First-principles data

[r²SCAN] monoclinic Ba5Zn2(BO3)4F2 (No. 15): distance between the nearest boron and oxygen atoms = 1.37 Å, distance between the nearest zinc and oxygen atoms = 1.91 Å, distance between the nearest barium and fluorine atoms = 2.60 Å, distance between the nearest barium and oxygen atoms = 2.68 Å
[r2SCAN+rVV10] tetragonal Tl4As (No. 125): distance between the nearest thallium and arsenic atoms = 3.05 Å
[r²SCAN] V3MnGa (C2/m): distance between the nearest vanadium and manganese atoms = 2.50 Å, V–V nearest-neighbor distance = 2.53 Å, distance between the nearest manganese and gallium atoms = 2.61 Å
[r²SCAN] rhombohedral BaMgCu2 (No. 166): distance between the nearest magnesium and copper atoms = 2.64 Å, distance between the nearest barium and copper atoms = 3.12 Å
[r²SCAN] monoclinic Cs4AgBi (No. 15): Ag–Ag nearest-neighbor distance = 3.50 Å, distance between the nearest cesium and silver atoms = 3.76 Å, distance between the nearest cesium and bismuth atoms = 3.93 Å
[r²SCAN] orthorhombic LiEuAs (No. 62): distance between the nearest lithium and arsenic atoms = 2.64 Å, distance between the nearest europium and arsenic atoms = 3.09 Å
[r²SCAN] monoclinic NaSr2NpO6 (No. 14): distance between the nearest neptunium and oxygen atoms = 2.00 Å, distance between the nearest sodium and oxygen atoms = 2.36 Å, distance between the nearest strontium and oxygen atoms = 2.49 Å
[r²SCAN] Sr2IrAl3 (P63/mmc): Al–Al nearest-neighbor distance = 2.66 Å, distance between the nearest iridium and aluminum atoms = 2.68 Å, distance between the nearest strontium and aluminum atoms = 3.23 Å
[r²SCAN] marcasite-type iron diphosphide: distance between the nearest iron and phosphorus atoms = 2.24 Å
[r²SCAN] tetragonal IrGa5 (No. 140): distance between the nearest iridium and gallium atoms = 2.39 Å
[r²SCAN] VCr2Si (Ama2): distance between the nearest vanadium and chromium atoms = 2.27 Å, Cr–Cr nearest-neighbor distance = 2.28 Å, distance between the nearest chromium and silicon atoms = 2.53 Å
[r²SCAN] orthorhombic V6Fe5Ru (No. 71): distance between the nearest vanadium and iron atoms = 2.52 Å, distance between the nearest vanadium and ruthenium atoms = 2.55 Å
[r2SCAN+rVV10] monoclinic La6Os2PtBr3 (No. 12): distance between the nearest lanthanum and osmium atoms = 2.83 Å, distance between the nearest lanthanum and platinum atoms = 2.94 Å, distance between the nearest lanthanum and bromine atoms = 3.30 Å
[r²SCAN] Lu4AsS3 (I4/mmm): distance between the nearest lutetium and sulfur atoms = 2.71 Å, distance between the nearest lutetium and arsenic atoms = 2.72 Å
[r²SCAN] tetragonal MgCu4Zn3 (No. 123): distance between the nearest copper and zinc atoms = 2.52 Å, distance between the nearest magnesium and copper atoms = 2.62 Å
[r²SCAN] LiAcIrO5 (C2/c): distance between the nearest lithium and oxygen atoms = 1.87 Å, distance between the nearest iridium and oxygen atoms = 1.91 Å, distance between the nearest actinium and oxygen atoms = 2.51 Å
[r2SCAN+U+rVV10] rhombohedral HgMnBr4 (No. 166): distance between the nearest manganese and bromine atoms = 2.72 Å, distance between the nearest mercury and bromine atoms = 2.81 Å
[r²SCAN] cubic Fe3AuN (No. 221): distance between the nearest iron and nitrogen atoms = 1.94 Å, distance between the nearest iron and gold atoms = 2.74 Å
[r²SCAN] Ti3Ta (Imm2): distance between the nearest titanium and tantalum atoms = 2.76 Å, Ti–Ti nearest-neighbor distance = 2.78 Å
[r²SCAN] tetragonal BaCo2Si2 (No. 139): distance between the nearest cobalt and silicon atoms = 2.23 Å, distance between the nearest barium and silicon atoms = 3.40 Å
[r2SCAN+rVV10] monoclinic Tl2CeAg2S4 (No. 12): distance between the nearest silver and sulfur atoms = 2.50 Å, distance between the nearest cerium and sulfur atoms = 2.76 Å, distance between the nearest thallium and sulfur atoms = 3.21 Å
[r2SCAN+rVV10] triclinic C10H14ClMnN5O5 (No. 2): distance between the nearest oxygen and hydrogen atoms = 0.97 Å, distance between the nearest carbon and hydrogen atoms = 1.08 Å, N–N nearest-neighbor distance = 1.17 Å, distance between the nearest oxygen and nitrogen atoms = 1.31 Å, C–C nearest-neighbor distance = 1.37 Å, distance between the nearest hydrogen and chlorine atoms = 2.08 Å
[r²SCAN] orthorhombic Ba3(CN2)2 (No. 71): distance between the nearest carbon and nitrogen atoms = 1.25 Å, distance between the nearest barium and carbon atoms = 2.84 Å, distance between the nearest barium and nitrogen atoms = 2.90 Å
[r²SCAN] orthorhombic HfTiSi4 (No. 38): Si–Si nearest-neighbor distance = 2.38 Å, distance between the nearest titanium and silicon atoms = 2.61 Å, distance between the nearest hafnium and silicon atoms = 2.67 Å
[r²SCAN] orthorhombic Sr2SnS5 (No. 18): S–S nearest-neighbor distance = 2.08 Å, distance between the nearest tin and sulfur atoms = 2.40 Å, distance between the nearest strontium and sulfur atoms = 3.02 Å
[r²SCAN] orthorhombic Bi3SbO7 (No. 20): distance between the nearest antimony and oxygen atoms = 1.96 Å, distance between the nearest bismuth and oxygen atoms = 2.26 Å
[r²SCAN] tetragonal La2Ir (No. 136): distance between the nearest lanthanum and iridium atoms = 2.86 Å
[r²SCAN] monoclinic Rb2Pb2TeO6 (No. 12): distance between the nearest tellurium and oxygen atoms = 1.91 Å, distance between the nearest lead and oxygen atoms = 2.38 Å, distance between the nearest rubidium and oxygen atoms = 2.78 Å
[r²SCAN] orthorhombic ScCuAl2 (No. 63): distance between the nearest copper and aluminum atoms = 2.47 Å, distance between the nearest scandium and copper atoms = 2.72 Å
[r²SCAN] tetragonal La5Ru2Ag (No. 140): distance between the nearest lanthanum and ruthenium atoms = 2.86 Å, distance between the nearest lanthanum and silver atoms = 3.44 Å
[r²SCAN] Y2Cu7Al (P-4m2): Cu–Cu nearest-neighbor distance = 2.40 Å, distance between the nearest copper and aluminum atoms = 2.48 Å, distance between the nearest yttrium and copper atoms = 2.95 Å
[r²SCAN] orthorhombic MoRhIr2 (No. 38): distance between the nearest rhodium and iridium atoms = 2.69 Å, Ir–Ir nearest-neighbor distance = 2.70 Å, distance between the nearest molybdenum and iridium atoms = 2.70 Å, distance between the nearest molybdenum and rhodium atoms = 2.70 Å